compound  symmetry  functional  remark  formation energy [eV atom⁻¹]
HfTaF6  Fm-3m, no. 225  DFT-PBEsol  doubtful: a missing or small moment may come from starting with too little spin, or none  -2.77